{"compound": "La2CoCu3", "space_group": "Pmm2", "method": "DFT (r2SCAN)", "nearest neighbours (Co–Cu) [Å]": 2.43, "nearest neighbours (Cu–Cu) [Å]": 2.45, "nearest neighbours (La–Co) [Å]": 3.00, "nearest neighbours (La–Cu) [Å]": 3.04}
{"compound": "MnInGaS4", "space_group": "R3m", "method": "r2SCAN+rVV10", "nearest neighbours (Ga–S) [Å]": 2.27, "nearest neighbours (Mn–S) [Å]": 2.32, "nearest neighbours (In–S) [Å]": 2.56}
{"compound": "La2Rh3Au", "space_group": "R-3m", "method": "DFT (r2SCAN)", "nearest neighbours (Rh–Au) [Å]": 2.72, "nearest neighbours (La–Rh) [Å]": 3.19}
{"compound": "Y15Si9C", "space_group": "P63mc", "method": "DFT (r2SCAN)", "nearest neighbours (Y–C) [Å]": 2.45, "nearest neighbours (Y–Si) [Å]": 2.92}
{"compound": "Ca2Pt12Ge7", "space_group": "P-3", "method": "DFT (r2SCAN)", "nearest neighbours (Pt–Ge) [Å]": 2.46, "nearest neighbours (Ca–Ge) [Å]": 3.13}
{"compound": "Rh5Ge2As", "space_group": "Pbam", "method": "DFT (r2SCAN)", "nearest neighbours (Rh–Ge) [Å]": 2.39, "nearest neighbours (Rh–As) [Å]": 2.41}
{"compound": "Mg2Ru2Ga", "space_group": "P4/mbm", "method": "DFT (r2SCAN)", "nearest neighbours (Ru–Ru) [Å]": 2.42, "nearest neighbours (Ru–Ga) [Å]": 2.46, "nearest neighbours (Mg–Ru) [Å]": 2.75}
{"compound": "Ti2MoAu", "space_group": "P4/mmm", "method": "DFT (r2SCAN)", "nearest neighbours (Ti–Mo) [Å]": 2.70, "nearest neighbours (Ti–Au) [Å]": 2.83}
{"compound": "K3PaU2S6", "space_group": "C2/m", "method": "r2SCAN+rVV10", "nearest neighbours (Pa–S) [Å]": 2.78, "nearest neighbours (U–S) [Å]": 2.82, "nearest neighbours (K–S) [Å]": 3.14}
{"compound": "ScMn2Ga4", "space_group": "I4/mmm", "method": "DFT (r2SCAN)", "nearest neighbours (Ga–Ga) [Å]": 2.57, "nearest neighbours (Mn–Mn) [Å]": 2.60, "nearest neighbours (Sc–Ga) [Å]": 2.76}
{"compound": "Y2AgIn3", "space_group": "P3m1", "method": "DFT (r2SCAN)", "nearest neighbours (Ag–In) [Å]": 2.81, "nearest neighbours (In–In) [Å]": 2.89, "nearest neighbours (Y–Ag) [Å]": 3.09, "nearest neighbours (Y–In) [Å]": 3.17}
{"compound": "Tm3Ru4Ge13", "space_group": "Pm-3n", "method": "DFT (r2SCAN)", "nearest neighbours (Ru–Ge) [Å]": 2.46, "nearest neighbours (Ge–Ge) [Å]": 2.61, "nearest neighbours (Tm–Ge) [Å]": 3.15}